LDA predicts that a (11-20) slab of HfOTe (space group No. 156) (slab thickness = 8.8 Å) (remark: doubtful: it includes the strain energy of another functional's geometry) has a specific surface energy of 0.56 J/m².
PBE gives the (100) surface of NbW2CN2 (space group C2) (9.1 Å film) (remark: doubtful: it includes the strain energy of another functional's geometry) a specific surface energy of 2.96 J/m².
PBE gives a (11-20) slab of scandium aluminate (space group No. 161) (slab thickness = 5.1 Å) a specific surface energy of 1.33 J/m².
PET-OMAD-S (machine-learned potential) predicts that a (100) slab of AlGa$_{2}$In$_{2}$As$_{5}$ (space group No. 44) (slab thickness = 4.1 Å) has a specific surface energy of 0.53 J/m².
MACE-MPA-0 (machine-learned potential) predicts that a (100) slab of GaInSeTe (space group No. 5) (slab thickness = 8.4 Å) has a specific surface energy of 0.08 J/m².
EAM (force field) gives a (010) slab of ordered TaW$_{0.5}$Mo$_{1.5}$ (space group No. 38) (slab thickness = 9.2 Å) a specific surface energy of 2.20 J/m².
SevenNet-0+D3(BJ) (machine-learned potential) gives the (11-20) surface of Cs2HF (space group R-3m) (8.6 Å film) a specific surface energy of 0.27 J/m².
PBEsol predicts that a (10-10) slab of Hf$_{5}$Sc (space group No. 189) (slab thickness = 19.1 Å) has a specific surface energy of 2.15 J/m².
WC gives a (110) slab of L10 PtCo (space group No. 123) (slab thickness = 9.5 Å) (remark: doubtful: it includes the strain energy of another functional's geometry) a specific surface energy of 2.54 J/m².
PET-OMat-S (machine-learned potential) predicts that a (001) slab of CrB-type PbBa (slab thickness = 12.0 Å) has a specific surface energy of 0.40 J/m².
MEAM (force field) predicts that a (100) slab of PdCo$_{6}$ (space group No. 12) (slab thickness = 8.4 Å) has a specific surface energy of 2.13 J/m².
LDA gives a (0001) slab of gray antimony (Sb) (slab thickness = 14.7 Å) a specific surface energy of 0.36 J/m².
PET-OMat-S (machine-learned potential) predicts that a (100) slab of α-tungsten trioxide (space group No. 130) (slab thickness = 13.4 Å) (remark: doubtful) has a specific surface energy of 0.94 J/m².
PBE gives the (100) surface of PdSeS (space group Pca21) (8.5 Å film) (remark: doubtful: it includes the strain energy of another functional's geometry) a specific surface energy of 0.55 J/m².
SevenNet-0 (machine-learned potential) predicts that the (001) surface of HfTa2Si6 (space group C222) (13.3 Å film) has a specific surface energy of 1.56 J/m².
PET-MAD-S 1.6 (machine-learned potential) predicts that the (11-20) surface of ZnSiN2 (space group P3m1) (7.7 Å film) has a specific surface energy of 1.22 J/m².